Calculated properties

crystal & symmetry & theory & result \\
\hline
Mn2Co & I4/mmm & r²SCAN & wavelength (dip in reflectance) 600 nm; reflectance (dip in reflectance) 50 % \\
CoNi5 & P4/mmm, No. 123 & r²SCAN & interband ε2 (0.5 eV) 64; interband ε2 (0.75 eV) 34; interband ε2 (1 eV) 26; interband ε2 (1.25 eV) 30; interband ε2 (1.5 eV) 27; interband ε2 (2 eV) 23 \\
C13H12N4O2S2 & P-1, No. 2 & HSE06 & calculated least direct gap 3.91 eV; calculated band gap with spin-orbit coupling 3.91 eV \\
Ba2Au2Zn15 & R-3m, No. 166 & r²SCAN & permittivity at 633 nm (ε1) -13; permittivity at 633 nm (ε2) 26 \\